Formula & Theory & Remark & Reaction energy at infinite separation of the adsorbed species [eV] \\
\hline
H abstraction from adsorbed SiH2OC(CF3)(CHC(CF3)(O)), giving SiHOC(CF3)(CHC(CF3)(O))* + H*, on Cu(111) & RPBE//rev-vdW-DF2 & not checked against measurements & 0.93 \\
decomposition step of surface-bound cyclic CH2CH2CH2CH2CH2CH2CH2CH2 to cyclic CH2CH2CH2CH2CH2CH2CH2CH plus adsorbed H on Rh(211) & RPBE//rev-vdW-DF2 & not checked against measurements & 0.00 \\